- hafnium oxide–crystalline ScZrN2 interface, interfacial oxygen 7 nm⁻²: DFT-r2SCAN (remark: a learned potential made the glass) metal work function after separation from the dielectric 5.484 eV
- zirconia–crystalline Ru3Pt interface, interfacial oxygen 2 nm⁻²: DFT-r2SCAN (remark: a learned potential made the glass) metal work function after separation from the dielectric 5.653 eV, unrelaxed work of separation 1.543 J m⁻²
- alumina–crystalline Ti3TaC4 interface, interfacial oxygen 7 nm⁻²: DFT-r2SCAN (remark: a learned potential made the glass) metal work function after separation from the dielectric 5.017 eV
- alumina–crystalline tantalum nitride interface: DFT-r2SCAN (remark: a learned potential made the glass) metal work function after separation from the dielectric 4.884 eV, unrelaxed work of separation 1.155 J m⁻²
- hafnium silicate–crystalline MoTc interface: DFT-r2SCAN (remark: a learned potential made the glass) metal work function after separation from the dielectric 4.653 eV, unrelaxed work of separation 1.481 J m⁻²
- hafnium silicate–zirconium trialuminide interface: DFT-r2SCAN (remark: a learned potential made the glass) metal work function after separation from the dielectric 4.110 eV, unrelaxed work of separation 1.120 J m⁻²
- hafnium silicate–crystalline W3TiC4 interface, interfacial oxygen 7 nm⁻²: DFT-r2SCAN (remark: a learned potential made the glass) metal work function after separation from the dielectric 5.365 eV
- crystalline Au3Ir on amorphous Al2O3 with 2 O/nm² between them: DFT-r2SCAN (remark: a learned potential made the glass) metal work function after separation from the dielectric 5.870 eV, unrelaxed work of separation 1.464 J m⁻²